Computed values

We ran DFT (r2SCAN) on the interfacial fluorine interstitial in coincidence-matched Al₃Sc(111)/TiN(111) with the TiN slab terminated by N (one solute atom per 0.87 nm², matched at 1:4 surface cells, rotated by 0°, TiN strained by -3.4% and -3.4%) (remark: not checked against measurements; an idealized interface, with no sites tried inside the TiN; the fracture surfaces are metastable; the conductor would break within itself first) and found that its E_seg^FS, interstitial solute from bulk Al₃Sc to the TiN fracture surface (negative = bound) is -1.94 eV.
We ran r2SCAN-D4//ωB97X-D3(BJ) on the gas-phase dissociative electron attachment e⁻ + Nb(SiH3)F4 → NbF4⁻ + SiH3 (remark: not checked against measurements) and found that its thermodynamic energy threshold E_thr at 0 K is 0.47 eV.
When the aqueous conversion of [CrCl(H2O)4]⁺ (square pyramidal, quintet) to [CrCl(H2O)5]⁺ (octahedral, quintet) (balanced by liquid water) is calculated with LC-ωPBE-D3(BJ)/SMD//B3LYP-D4 with no outer waters (remark: not checked against measurements), the ΔG° at 25 °C is 6.5 kJ/mol.
When P at the Σ7 (321)[-111] STGB of bcc Mo (one solute atom per 0.93 nm²) is calculated with DFT (r2SCAN) (remark: not checked against measurements), the segregation energy to the free surface, referenced to a substitutional solute in bulk Mo, most favourable site on either fracture surface (negative favours segregation) is -2.78 eV.
When aluminum at the (001) twist boundary (Σ5) of fcc rhodium (substituting for Rh, 2.77 solute atoms per nm²) is calculated with LAK + Landauer transport (remark: the same calculation in r2SCAN missed its lab check on pure metals' clean boundaries; may not be converged), the ΔRA relative to the clean boundary is 0.115 fΩ m², the resistance–area product (RA) is 0.490 fΩ m², the mean reflection coefficient for electrons is 54.1 % and the Landauer–Büttiker conductance per unit area is 1.102 ×10¹⁵ S/m².
We ran HSE06 on r2SCAN geometries on an In atom (bonded to 6 O at 2.14 to 2.39 Å) in non-crystalline In-Zn oxide of metal composition In:Zn = 5:1 (defect-free, quenched sample 2) (remark: such values missed their lab check, which had only other elements; a learned potential made the glass; the sign means little, as η is near 1) and found that its ¹¹⁵In NMR quadrupolar coupling parameter C_Q is -124 MHz.
When a t-HfO₂ (001) slab in vacuum (P42/nmc, 2 cation layers) (indexed on a 3.6 × 3.6 × 5.2 Å cell, with 2 H2O taken up on each face per 25 Å² cell) is calculated with LDA on r2SCAN+rVV10 geometries (remark: the same calculation in r2SCAN+rVV10 missed its lab check; the film left that phase as it relaxed, and what it became depends on the search; the bare film was held to its symmetry), the ΔE_ads per H₂O vs. the bare slab (exothermic if negative) is -1.812 eV.
When a hydrogen interstitial adjacent to a magnesium-for-silicon substitution in β-Si₃N₄ (charge 0, Cs symmetry, local vibrational mode: the 3rd highest of 3 found about its light atoms, mostly of atoms other than the defect's H, in a phonon gap) is calculated with DFT (r2SCAN) (remark: may lie within the host's longitudinal optical band), the fraction of the mode's kinetic energy on one N atom 1.03 Å from the defect H atom is 0.43, the squared amplitude of the normalized mass-weighted eigenvector on a nearby Si atom (larger value of 2 such atoms) is 0.15, the squared amplitude of the normalized mass-weighted eigenvector on a nearby Si atom (smaller value of 2 such atoms) is 0.13 and the fractional contribution to the mode kinetic energy from a N atom in the neighbourhood of the defect is 0.03.
We ran DFT (PBEsol) on B-substituted wurtzite GaN (12.5% cation-site substitution) (stress-free, one quasi-random Ga42B6N48 cell, uniform polarization reversal through the layered hexagonal structure) (remark: the same calculation in r2SCAN+rVV10 missed its lab check; real films switch at far lower fields) and found that its intrinsic switching field from the maximum slope of the energy path, forward is 36.6 MV/cm and its intrinsic coercive field from the maximum slope of the switching path, backward is 36.5 MV/cm.
We ran r2SCAN+rVV10 on HfCl4 adsorbed on a full inhibitor layer of pivalic acid (bound by tBuCOOH + OH* → C5H9O2* + H2O; 2.8 per nm²) on amorphous SiO₂ with 4.1 OH/nm² (1.45 nm² cell) (remark: not checked against measurements; one patch of a glass that a learned potential made; the slab has a lower form) and found that its adsorption energy for molecular (undissociated) adsorption, negative if favorable is -1.11 eV.
When a copper-for-titanium substitution in anatase TiO₂ (charge 0, spin 3/2, about C2v symmetry, nucleus: Ti with 6 O at 1.88 to 1.98 Å, 3.75 Å from the atom with the most spin, mean of 2 alike) is calculated with PBEsol on HSE06 geometries (remark: a lower, rearranged state exists), the atomic spin population (Voronoi partitioning) is 0.023 electrons.
When the reaction O-H* + Ru(EtCp)2 → O-Ru(EtCp)* + EtCpH (Ru(EtCp)2 = bis(ethylcyclopentadienyl)ruthenium) at a full inhibitor layer of acetylacetone (enol) (bound by Hacac + OH* → C5H7O2* + H2O; 3.1 per nm²), less one molecule per cell, on amorphous Ta2O5 with 4.7 OH per nm² (1.27 nm² cell, gas at 10 Pa) is calculated with transition-state theory on HSE06-D3(BJ)//r2SCAN+rVV10 (remark: not checked against measurements; a lower path may exist; one patch of a glass that a learned potential made; the slab has a lower form; with estimated vibrations), the base-10 logarithm of the per-site net rate in s⁻¹ at 150 °C, assuming no competing reactions is -19.7, the base-10 logarithm of the per-site net rate in s⁻¹ at 250 °C, assuming no competing reactions is -16.4 and the base-10 logarithm of the per-site net rate in s⁻¹ at 350 °C, assuming no competing reactions is -14.1.
We ran DFT (PBEsol) on wurtzite GaN with Mg on 16.7% of the cation sites and Si on 16.7% of the cation sites ((0001) film at +2% biaxial strain, one quasi-random Ga32Mg8Si8N48 cell) (remark: not checked against measurements) and found that its square of the thickness-mode electromechanical coupling factor kt is 4.6 %.
We ran RPBE//rev-vdW-DF2 on cleavage of hydrogen from surface-bound C₂H₆, with C₂H₅ and H both staying adsorbed, on NbSi₂(10-12) terminated by silicon and found that its transition-state energy referenced to the vapour-phase reactant is 1.52 eV.
We ran transition-state theory on r2SCAN+rVV10 on the reaction O-H* + MoOF4 → O-MoF4(OH)* on hydroxylated m-ZrO₂(-111) surface (4.5 bridging OH/nm²) (1.33 nm² cell, gas at 10 Pa) (remark: this method missed its lab check on sticking probabilities; includes a rearrangement of the surface; other bonds change too; with estimated vibrations) and found that its log10 of the frequency factor for reaction of the adsorbed molecule in s⁻¹ at 250 °C is 12.9 and its base-10 logarithm of the unimolecular rate constant from the adsorbed state in s⁻¹ at 250 °C is -1.1.
We ran HISS on substitutional F at the O site in a-InGaZnO with In:Ga:Zn = 1:3:6 (remark: a learned potential made the glass; not checked against measurements; some of its traps are shallow in r2SCAN, and may ionise in a larger cell) and found that its standard deviation over sites of the Fermi level at which charge states +1 and -1 have equal formation energy is 0.20 eV.